DFT results

At the r²SCAN ΔSCF on HSE06 geometries level, an Al atom (bonded to 3 O at 1.79 to 1.84 Å and 1 Al at 2.62 Å; 1.5 Å from the defect's centre; 4.7 Å into the amorphous Al2O3 from the interface) at an O vacancy (charge 0; 5.2 Å into the amorphous Al2O3 from the interface) in a stack of a-ZrO2-coated a-Al2O3 (remark: atoms' shifts narrowly missed their lab check; one small model of the interface; the frozen core made Al's shifts 12% off in test molecules) shows a core-level Al 2p binding-energy shift (relative to the same atom without the defect) of -1.17 eV.

At the detailed balance with unit sticking on optB88-vdW//rev-vdW-DF2 level, AlCpI2 adsorbed on Al-terminated Al3Ta(110) (remark: the same calculation in rev-vdW-DF2 missed its lab check on binding energies) shows a log10 of the desorption rate constant in s⁻¹ (200 °C) of -8.9, a log10 of the desorption rate constant in s⁻¹ (300 °C) of -4.2 and a log10 of the desorption rate constant in s⁻¹ (400 °C) of -1.0.

According to LDA + Landauer transport, Mn-for-Si substitution at the (011) twin boundary of C54-TiSi2 (solute coverage 3.53 nm⁻², axes a < b < c) (remark: the same calculation in r2SCAN missed its lab check on pure metals' clean boundaries; what a magnetic solute adds depends strongly on the functional; the functionals differ on the solute's moment; may not be converged) has a specific resistance added to the clean boundary's of 1.08 fΩ m², a specific resistance of 1.87 fΩ m², a mean electron reflection probability of 53.3 % and a Landauer conductance per area of 0.2847 ×10¹⁵ S/m².

At the r²SCAN+rVV10 level, adsorbed H2Se on a fluorinated α-Al2O3 (0001) surface carrying 15.3 bridging F atoms per nm² (adsorbed as the whole molecule, 0.73 per square nanometre) shows a shortest nonbonded distance from adsorbate Se to surface F of 3.62 Å and a largest change in Se-H bond length on adsorption of 0.001 Å.

At the r²SCAN+rVV10 level, Sc:ZrO2 in the antipolar Pbca phase, 6.25 cation% Sc, with compensating V_O on 1.56% of O sites (epitaxially strained to the (001) plane of the polar phase at +3% biaxial strain, in its own lowest-energy orientation, single Zr30Sc2O63 SQS) shows a mean Bader charge of Sc of 2.12 e, a mean Bader charge of Zr of 2.69 e and a mean Bader charge of O of -1.35 e.

According to DFT (r2SCAN), an excess fluorine atom in a-TiSi (one cell, ground-state site, nearby Ti at 1.98, 2.12, 2.20 and 2.26 Å) (remark: a most stable site has a host atom moved to another place, and a lower one may have been missed; a learned potential made the glass) has a vibrational frequency of F in the fixed host (lowest of three modes) of 238 cm⁻¹, a vibrational frequency of F in the fixed host (middle of three modes) of 309 cm⁻¹ and a vibrational frequency of F in the fixed host (highest of three modes) of 473 cm⁻¹.

At the ωB97M-V//PBE0-D3(BJ) level, the gas-phase reaction Al(N(CH3)2)2Cp → AlCp + CH3N(CH3)N(CH3)CH3 (remark: not checked against measurements) shows a reaction enthalpy at 298 K of 257.4 kJ/mol.

According to LC-ωPBE-D3(BJ)/SMD//B3LYP-D4, aqueous Ge–Si hydrolysis (cluster: GeH2(SiH3)-SiH3, model for: SiGe, reagent: H2O, assisting species: H3PO4) (microsolvated by 3 additional H2O, c(etchant) = 1 mol/L, direct path without an adduct) (remark: this method missed its lab check; ωB97M-V's barriers for Ge and SiGe are far above those from measured etch rates) has a Gibbs energy barrier at 25 °C (largest rise from the reactants or any minimum reached first) of 210.8 kJ/mol and a log10 of the Eyring rate per bond in s⁻¹ (25 °C, 1 mol/L of etchant) of -24.1.

According to r²SCAN+rVV10//rev-vdW-DF2, the reaction 3 [AlH(CH3)2]2(g) + 1/2 [ScI3]2(g) → Al3Sc(s) + 3 AlI(g) + 3 H2(g) + 12 CH3(g) (remark: this method missed its lab check, putting depositions too far uphill) has an electronic reaction energy of 27.53 eV, a reaction free energy with each gas at 1 bar (200 °C) of 16.73 eV, a reaction free energy with each gas at 1 bar (300 °C) of 14.77 eV and a reaction free energy with each gas at 1 bar (400 °C) of 12.82 eV.

According to RPBE//rev-vdW-DF2, the reaction Al(hfac)I* → AlI* + hfac* on Al-terminated θ-CuAl2(001) (hfac: hexafluoroacetylacetonate) (remark: this method puts whole depositions too far uphill; the surface itself rearranges) has a reaction energy (each species adsorbed separately) of 0.14 eV.

At the DFT (r2SCAN) level, polar Pca2₁ ZrO2 with cation-site fractions of 6.25% Al and 3.12% W (zero stress, single Zr29Al2WO64 SQS, single domain, axis 1 ∥ long axis, axis 3 ∥ P (fluorite reference)) (remark: not checked against measurements; uncertain, as one strain is very soft) shows a piezoelectric constant d33 of -3.3 pm/V, a piezoelectric constant d31 of -8.3 pm/V, a piezoelectric constant d32 of -3.0 pm/V, a piezoelectric constant d15 of -10.6 pm/V and a piezoelectric constant d24 of 12.7 pm/V.

According to RPBE, W(110)-supported Pt6 cluster (lowest-lying isomer found, unreacted with the support) (remark: the same calculation in r2SCAN+rVV10 missed its lab check) has a binding energy per atom against isolated adatoms (positive if bound) of 0.08 eV, an energy to detach one atom as an isolated adatom of 0.12 eV, an energy per atom relative to the bulk metal of -1.13 eV, a binding energy per atom against free atoms (positive if bound) of 5.96 eV, an energy to split into adsorbed clusters of 4 and 2 atoms of 0.32 eV and an energy to split into adsorbed clusters of 3 and 3 atoms of 0.33 eV.

At the rev-vdW-DF2 level, the reaction MoCp(NH)* → Mo(NH)* + (Cp)* on Mo/N-terminated β-Mo2N(001) (remark: the saddle has no imaginary mode on a rigid slab; close to its periodic image, so may depend on the cell's size; a much lower path may exist; DFT didn't follow the whole path) shows a Mo-C distance in the transition state (breaking bond) of 2.80 Å, a net Bader charge on the adsorbate in the transition state of -1.17 e and a zero-point correction to the forward barrier of -0.18 eV.

At the DFT (LDA) level, polar orthorhombic (Pca21) HfO2 with Ce on 12.5% of the cation sites ((111) film at -2% biaxial strain, one quasi-random Hf28Ce4O64 cell, single domain, axis 1 the long one and 3 along the polarization as counted from fluorite) (remark: not checked against measurements) shows an elastic constant C11 of 429 GPa, an elastic constant C22 of 416 GPa, an elastic constant C33 of 400 GPa, an elastic constant C23 of 158 GPa, an elastic constant C13 of 161 GPa and an elastic constant C12 of 189 GPa.

According to r²SCAN+rVV10, a (001)-oriented SrRuO3/P4mm-BaTiO3/SrRuO3 heterostructure with SrO-terminated electrodes under short-circuit boundary conditions (17 cation layers, TiO2-terminated, -3% biaxial strain, cubic perovskite SrRuO3 strained to match the film, abrupt interfaces, single domain) (remark: not checked against measurements) has a lower principal strain of the electrode to fit the film (positive if tensile) of -1.9 % and a higher principal strain of the electrode to fit the film (positive if tensile) of -1.9 %.

At the DFT (r2SCAN) level, a freestanding 1.13 nm thick membrane with (110) surface orientation, made of moly disilicide (MoSi2) (space group I4/mmm, no. 139) (slab of 5 atomic layers, ordered H adlayer (5.6 atoms/nm²) on the top surface) shows a density of states at the Fermi level (per atom of the conductor) of 0.227 states/(eV atom).